Computed values

* aniline adsorbed on α-cristobalite SiO2(101) with 4.9 Cl per nm², molecular adsorption, coverage 0.61 nm⁻²: HSE06-D3//r2SCAN+rVV10 (remark: not checked against measurements) adsorption energy (negative if bound) -0.48 eV
* amorphous InGaZnO4 surface model (OH coverage = 6.9 nm⁻²), band of the O-H stretch of OH bonded to Ga (one mode per cell) at the reacting site before the step O-H* + O-Si(SiCl3)Cl2* → (O)2Si(SiCl3)Cl* + HCl (earlier: Si2Cl6 binds at O-H and loses Cl as HCl; SiCl3 = trichlorosilyl), lateral cell size 1.2 nm²: r2SCAN+rVV10 (remark: one small patch, and a learned potential made the glass) mean length of the stretching bonds 0.963 Å, Cartesian force constant between the bond's two atoms (along the bond) 49.6 eV/Å²
* free monolayer of h-BN, one impact of a neutral 5 eV F atom, incident along the normal, aimed at a point 0.1 Å from the highest B atom, on a line that passes 0.10 Å from B at the top and 1.38 Å from N at the top, slab at 0 K, depths below the host's highest atom, negative above it: r2SCAN molecular dynamics (remark: one trajectory, not a mean) distance from the projectile to its nearest atom (at 1.2 fs) 3.06 Å, distance from the projectile to its nearest atom (at 9.7 fs) 2.42 Å, distance from the projectile to its nearest atom (at 18 fs) 1.72 Å, distance from the projectile to its nearest atom (at 26.5 fs) 1.07 Å, distance from the projectile to its nearest atom (at 32.4 fs) 1.48 Å, distance from the projectile to its nearest atom (at 54.7 fs) 2.59 Å
* clean Si(111)-2×2 with adatoms, gain peak (mostly the symmetric C-H stretch of CH3 bonded to Si) in the infrared difference spectrum (after less before, reacting groups only, field normal to the surface, 20 cm-1 line width) of the step SiH3CH3(g) → SiH2CH3* + H* (at an adatom and the nearest rest atom (bare Si and bare Si)), lateral cell size 1.5 nm²: r2SCAN+rVV10 (remark: not checked against measurements; the product may have lower forms) infrared intensity gained (per cell, as that of one line of the same height) 1.3 km/mol
* Nb_5 cluster on the clean m-HfO2(-111) surface, most favorable adsorption geometry found, cluster unreacted with the surface: DFT (PBEsol) (remark: the same calculation in r2SCAN+rVV10 missed its lab check) energy per atom relative to the bulk metal 2.00 eV, energy to split into adsorbed clusters of 3 and 2 atoms 2.97 eV
* amorphous Ga-Zn oxide (Ga:Zn = 5:1), defect-free: LAK ΔSCF on r2SCAN geometries (remark: such values missed their lab check; a learned potential made the glass) change in the mean binding-energy difference O 1s less Ga 2p (relative to crystalline β-Ga2O3, mean over 8 quenched samples) -0.07 eV, change in the mean binding-energy difference O 1s less Ga 2p (relative to crystalline β-Ga2O3, lowest of 8 quenched samples) -0.13 eV, change in the mean binding-energy difference O 1s less Ga 2p (relative to crystalline β-Ga2O3, highest of 8 quenched samples) -0.01 eV, scatter (1σ) of the change in the mean binding-energy difference O 1s less Ga 2p (over 8 quenched samples) 0.05 eV, change in the mean binding-energy difference O 1s less Zn 2p (relative to crystalline ZnO, mean over 8 quenched samples) 0.00 eV, change in the mean binding-energy difference O 1s less Zn 2p (relative to crystalline ZnO, lowest of 8 quenched samples) -0.18 eV
* trigonal yttrium oxide fluoride, As_F center, each chemical potential set to the energy per atom of the pure element: hybrid DFT (HSE06) (remark: an unsure finite-size correction; not checked against measurements) formation energy with Fermi level at valence band top (charge +6) -5.74 eV
* reaction SiCl4* → SiCl3* + Cl* on Si-terminated CoSi2(111) precovered with 3.4 acac per nm², 1.49 nm² cell, acac: acetylacetonate: harmonic transition-state theory on RPBE//rev-vdW-DF2 (remark: the surface itself rearranges; the layer rearranges into a lower form than its reference; the layer has a lower arrangement that the search missed; the barrier may be too high, as the path starts above the reactants' lowest state; counts from the reactant's rearranged layer; the top may be too high, as its layer is in a higher form than the reactant's; the barrier may be too low, as DFT didn't follow the whole path; may be too fast, as any rise to the separated fragments isn't counted; the reactant is unbound in this method, so this means little) log10 of the forward rate constant in s⁻¹ (200 °C) -6.8, log10 of the forward rate constant in s⁻¹ (300 °C) -3.3, log10 of the forward rate constant in s⁻¹ (400 °C) -0.8
* amorphous indium zinc oxide with an atomic In:Zn ratio of 1:1, Zn atom (bonded to 3 O; to 4 O without the defect; 2.32 Å from the defect) at an O vacancy (charge 0; the missing O was bonded to 1 In and 2 Zn; nearest metals Zn at 1.7 Å, In at 1.8 Å, Zn at 2.3 Å, Zn at 3.4 Å and Zn at 3.5 Å): DFT (r2SCAN) (remark: such values missed their lab check; a learned potential made the glass; the structure isn't a minimum in HSE06) quadrupole coupling C_Q of ⁶⁷Zn 45.1 MHz, field-gradient asymmetry η 0.45
* amorphous Ga2O3, Ga atom (bonded to 5 O; 3.04 Å from the defect) at an O vacancy (charge +2; the missing O was bonded to 3 Ga; nearest metals Ga at 2.4 Å, Ga at 2.7 Å, Ga at 2.8 Å, Ga at 3.0 Å and Ga at 3.0 Å): HSE06 on r2SCAN geometries (remark: such values missed their lab check; a learned potential made the glass) quadrupole coupling C_Q of ⁷¹Ga -18.3 MHz
* fluorinated α-Al2O3(0001), with 15.3 bridging F per nm², then modified (O replaced by 2 F: 0.7 per nm²), recoil ejection of F from the surface, T = 0 K, cell area A = 1.37 nm², E_recoil = 8.38 eV, outward and ⊥ surface, outermost F bound to 1 surface Al, single trajectory: r2SCAN molecular dynamics rise of the F (at 6.11 fs) 0.53 Å, rise of the F (at 13.46 fs) 1.06 Å, rise of the F (at 21.12 fs) 1.50 Å, rise of the F (at 32.84 fs) 2.03 Å, rise of the F (at 47.78 fs) 2.56 Å, rise of the F (at 65.56 fs) 3.07 Å
* adsorbed CH3CHCH2 on Rh(100): detailed balance with unit sticking on rev-vdW-DF2 (remark: this method missed its lab check on binding energies) log10 of the desorption rate constant in s⁻¹ (200 °C) 2.0, log10 of the desorption rate constant in s⁻¹ (300 °C) 4.6, log10 of the desorption rate constant in s⁻¹ (400 °C) 6.4
* reaction Si2Cl6* → 2 SiCl3* on Si-terminated PtSi(011) (axes b < a < c) precovered with 15.8 Si per nm², simulation cell of 1.58 nm² in the surface plane: RPBE//rev-vdW-DF2 (remark: the search may have missed a lower arrangement of the layer; DFT didn't follow the whole path) energy of the transition state relative to the gas-phase reactant 1.82 eV
* the product complex of the gas-phase protolysis NbCp(CO)4 + HCl → NbCl(CO)4 + CpH, singlet: ωB97M-V//ωB97X-D3(BJ) (remark: not checked against measurements) enthalpy at 298 K relative to the separated reactants 63.6 kJ/mol
* gas-phase dissociative electron attachment e⁻ + BMe2Ph → BMe2⁻ + Ph: B2GP-PLYP-D3(BJ)//ωB97X-D3(BJ) (remark: not checked against measurements) thermochemical threshold energy at 0 K 5.02 eV
* hydrogenated amorphous silicon (a-Si:H) containing 10% hydrogen (H12Si108 supercell), reaction Si-H + H2S → Si-SH + H2 of one molecule with one Si-H bond, reacting bond 1.49 Å long, chosen for a low transition-state energy, attacked atom Si bonded to 1 H and 3 Si, leaving atom H bonded to 1 Si: r2SCAN+rVV10 (remark: barely checked against measurements; a learned potential made the glass; other bonds change too; some cells of the glass have a lower form; probably about 0.2 eV too low, to judge by coupled cluster on molecules) transition-state energy (relative to the free gas and the empty glass) 1.24 eV